Within SOGGA11-X, CsBrF2 (P63/mmc, hexagonal) (constrained to the CsIF2 lattice) is found to have a calculated direct gap E_g,dir of 7.005 eV.
Within HSE06+D3, In7GaSe4S4 (P3m1, trigonal) (0.5 GPa) is found to have a calculated direct gap E_g,dir of 1.416 eV.
Mg2ZrSnN4 (magnesium zirconium tin nitride) (P2/m, monoclinic) was studied in PBEsol, where its calculated direct gap E_g,dir equals 1.618 eV.
Within GW (G₀W₀@r2SCAN), BeCu2GeS4 (I-4) is found to have a calculated direct gap E_g,dir of 2.128 eV and a median photon energy hν for optical transitions of 6.328 eV.
tetragonal BiOBr (P4/nmm, tetragonal) (biaxially strained by -3% in the (001) plane) was studied in mTASK, where its calculated direct gap E_g,dir equals 4.570 eV. Experiment gives unstrained BiOBr (P4/nmm) a smallest direct gap of 3.0 eV (293 K, optical absorption).
RbNiO6I (P312, trigonal) was studied in TASK, where its calculated direct gap E_g,dir equals 1.709 eV.
VPO5 (P42/mbc) (+1% uniaxial strain along [001]) was studied in GW (G₀W₀@r2SCAN), where its calculated direct gap E_g,dir equals 3.950 eV.
Within LDA, CsPdO6Br (P312, trigonal) (constrained to the CsPdO6I lattice) is found to have a calculated direct gap E_g,dir of 1.119 eV.